{"compound": "TbCr₄Al₈(100)", "space_group": "I4/mmm", "system": "terminated by Al over Al and 4 Cr and, on the other side, terminated by TbAl₄ over Al", "method": "DFT (r2SCAN)", "mean specific surface energy [J/m^2]": 1.50, "directionally averaged mean tensile surface stress f [N/m]": 0.9}
{"compound": "2H-tungsten telluride", "system": "Ta(W) defect, in the growth that favours it most", "method": "r2SCAN+rVV10 with HSE06 band edges", "formation energy E_f of the defect with charge 0 for a Fermi level at the top of the valence band [eV]": 0.45, "formation energy E_f of the defect with charge -1 for a Fermi level at the top of the valence band [eV]": 0.53}